## Sn₂S₃Se (space group Ima2), neutral Snᵢ, 24-atom cell, chemical potentials of the pure elements
DFT (PBE) results
defect formation enthalpy ΔH_f: 0.21 eV

## TaWMo₂ (space group Fm3̄m), neutral Mo_Ta, 32-atom cell, chemical potentials of the pure elements
r2SCAN+rVV10 results
remark: doubtful: it includes the strain energy of another functional's geometry
defect formation enthalpy ΔH_f: 0.29 eV

## rutile GeO2 (space group P42/mnm), neutral O vacancy, 48-atom cell, Ge-rich
PBE+D3(BJ) results
remark: doubtful: it includes the strain energy of another functional's geometry
defect formation enthalpy ΔH_f: 1.95 eV

## W₃Mo₂N₅ (space group P6̄m2), neutral Vac_W (site 2 of 2), 40-atom cell, chemical potentials of the pure elements
DFT (PBEsol) results
defect formation enthalpy ΔH_f: -1.41 eV

## WMoS₄ (space group P6̄m2), neutral Vac_Mo, 24-atom cell, chemical potentials of the pure elements
PET-OMat-S (machine-learned potential) results
remark: doubtful: it includes the strain energy of another functional's geometry
defect formation enthalpy ΔH_f: 6.39 eV

## Mg₄GeSiO₈ (space group P3m1), neutral Ge_Mg (site 1 of 2), 28-atom cell, chemical potentials of the pure elements
PBE+D3 results
remark: doubtful: it includes the strain energy of another functional's geometry
defect formation enthalpy ΔH_f: 5.02 eV

## NiAs-type AlAs (space group P6₃/mmc), neutral Vac_Al, As-rich case, periodic cell with 72 atoms
r2SCAN meta-GGA results
defect formation enthalpy ΔH_f: 0.99 eV

## GeSi₂N₄ (space group P2₁/m), neutral Vac_Si (site 2 of 2), 28-atom cell, chemical potentials of the pure elements
DFT (PBEsol) results
defect formation enthalpy ΔH_f: 11.85 eV

## Pt₃SSe₅, neutral Pt_Se (site 3 of 5) in a sheet, 27-atom cell, chemical potentials of the pure elements
DFT-LDA results
defect formation enthalpy ΔH_f: 2.29 eV

## Al₄PAs₂Sb (space group P4̄2m), neutral As_Sb, 64-atom cell, chemical potentials of the pure elements
PET-MAD-S 1.6+D3(BJ) (machine-learned potential) results
defect formation enthalpy ΔH_f: -1.03 eV

## Ti₄Mo₂AlSn (space group R3̄m), neutral Sn_Mo, 32-atom cell, chemical potentials of the pure elements
PET-OMat-S (machine-learned potential) results
defect formation enthalpy ΔH_f: 0.27 eV

## Ge₂Si₃O₁₀ (space group C2), neutral Vac_Si (site 1 of 2), 30-atom cell, chemical potentials of the pure elements
DFT (PBE) results
defect formation enthalpy ΔH_f: 11.89 eV